InBNP in Cm by PBE+D3(BJ) → mean distance d$_{avg}$ of the 2 nearest atoms from the P site 1.790 angstrom